DFT results

PET-OMat-S (machine-learned potential) run on Ni2InBi (#31) finished: V/N = 18 A^3/atom
PET-OMat-S (machine-learned potential) run on CsAuBr3 perovskite (I4/mmm) finished: V/N = 37 A^3/atom